At the DFT-r2SCAN level, HoRu2Si2 [I4/mmm] shows a density of states within about 0.2 eV of the Fermi level of 0.841 states/eV per atom, a spin polarisation near the Fermi level of -48.24 % and a largest spin moment on one atom of 3.979 μB. Measurements on it find an ordered moment of 9.25 μB (for Ho).
According to DFT-PBEsol, the (010) surface plane of Co$_{5}$CuAl$_{6}$ [Cmmm] (12.1 Å thick film) has a density of states within about 0.2 eV of the Fermi level of 0.544 states/eV per atom and a largest spin moment on one atom of 0.000 μB.
At the DFT-PBEsol level, NaLiZnSe2 [C2/m] shows a hole mass (harmonic mean over directions) of 0.918 m_e, a shear modulus (Hill average) of 15.28 GPa, a Young's modulus (Hill average) of 38.62 GPa, a Poisson's ratio (Hill average) of 0.264 and a longitudinal speed of sound in a polycrystal of 3.511 km/s.
According to DFT-PBEsol, LiCu$_{2}$TaS$_{4}$ [P$\bar{4}$2m] has a shear modulus (Hill average) of 14.81 GPa, a Young's modulus (Hill average) of 37.51 GPa, an elastic constant C11 of 92.74 GPa, an elastic constant C12 of 12.82 GPa, an elastic constant C13 of 3.95 GPa and an elastic constant C33 of 38.12 GPa.
According to mBEEF, K$_{3}$Rb$_{5}$Pd$_{4}$S$_{4}$Se$_{4}$ [P1] (remark: doubtful: it includes the strain energy of another functional's geometry) has an energy of mixing from Rb2PdSSe and K2PdSSe in the Cm structure of 3.645 meV/atom.
According to optPBE-vdW, a neutral platinum antisite on the manganese site (PtMn) in Mn$_{2}$PtNi$_{5}$ [Pbam] (vs. pure elements, 32 atoms/cell) (remark: doubtful: it includes the strain energy of another functional's geometry) has a formation energy of 1.0 eV.
At the DFT-HSE06 level, the (10-10) surface of BaTlSb [P63mc] (4.2 Å film) shows an electron affinity of 2.9 eV.
According to MACE-MPA-0 (machine-learned potential), RuPN [Pmn2$_{1}$] has a formation energy of -0.1 eV per atom.
According to vdW-DF, a neutral missing palladium atom (VPd) (next to 4 Al and 8 Pd) in Pd$_{5}$Au$_{2}$Al [I4/mmm] (vs. pure elements, 32 atoms/cell) (remark: doubtful: it includes the strain energy of another functional's geometry) has a formation energy of 0.1 eV.
At the SevenNet-0 (machine-learned potential) level, the (110) surface plane of Sc$_{4}$RuZn [P4/mmm] (9.1 Å thick film) shows a surface energy of 0.9 J/m².
At the r2SCAN-L level, a neutral fluorine self-interstitial (F$_{i}$) in Na$_{3}$GaF$_{6}$ [R$\bar{3}$] (vs. pure elements, 30 atoms/cell) (remark: doubtful: it includes the strain energy of another functional's geometry) shows a formation energy of 0.5 eV.
According to vdW-DF3-opt1, TiTa$_{5}$Pt$_{2}$ [P$\bar{4}$m2] has a density of states within about 0.4 eV of the Fermi level of 0.817 states/eV per atom.
According to MACE-MPA-0+D3(BJ) (machine-learned potential), a neutral missing germanium atom (VGe) in CrRuFeGe [R3m] (vs. pure elements, 32 atoms/cell) has a formation energy of 2.6 eV.
According to DFT-PBEsol, Al$_{3}$GaTeSeS$_{2}$ [Pm] has a bulk modulus of 36 GPa.
At the MACE-MPA-0 (machine-learned potential) level, a tin-on-aluminum substitution (SnAl) (next to 3 Ni and 3 Pd) in Zr$_{2}$PdNi$_{3}$Al$_{2}$ [P3m1] (sublattice concentration 1/8) shows a substitution energy of 0.6 eV.
According to HSEsol, a cobalt-on-copper substitution (CoCu) in CuGaTi$_{2}$O$_{6}$ [R3] (sublattice concentration 1/4) has a calculated widest gap near the Fermi level of 1.128 eV, a calculated gap between filled and empty levels of 1.128 eV, a net spin moment of the cell of 2 μB and a largest spin moment on one atom of 2.526 μB.
According to DFT-r2SCAN, a neutral Sb-on-Au antisite in AuSb [Fm-3m] (32-atom cell) (remark: doubtful) has a density of states within about 0.4 eV of the Fermi level of 0.503 states/eV per atom.
According to DFT-HSE06, the (001) surface plane of RbNaZnS$_{2}$ [C2/c] (10.6 Å thick film) has a surface energy of 0.3 J/m².
According to DFT (LDA), a neutral tin antisite on the bismuth site (SnBi) in Au$_{2}$Ag$_{2}$SnBi [I4mm] (vs. pure elements, 30 atoms/cell) (remark: doubtful: it includes the strain energy of another functional's geometry) has a formation energy of -0.2 eV.
At the DFT-HSE06 level, the (0001) surface plane of SrAg$_{2}$S$_{2}$ [P$\bar{3}$m1] (6.9 Å thick film) shows an electron affinity of 3.0 eV.
According to DFT-HSE06, a neutral missing molybdenum atom (VMo) (next to 2 Ti) in TiMo$_{5}$Ge$_{2}$ [P$\bar{4}$m2] (32 atoms per supercell) has a density of states within about 0.4 eV of the Fermi level of 0.405 states/eV per atom.
At the DFT (LDA) level, YScB$_{4}$ [P6/mmm] shows a density of states within about 0.4 eV of the Fermi level of 0.326 states/eV per atom.
At the DFT-HSE06 level, CsRbPdS$_{2}$ [Imm2] shows a lattice constant a of 3.679 Å, a lattice constant b of 7.504 Å, a lattice constant c of 10.19 Å, a density of 4.591 g/cm³, a mean distance to the nearest neighbour of 2.822 Å and a shortest distance between two atoms of 2.387 Å.
According to r2SCAN+SOC, the (010) surface plane of TlCuTiTe$_{3}$ [P2$_{1}$/m] (5.8 Å thick film) has a density of states within about 0.2 eV of the Fermi level of 0.531 states/eV per atom.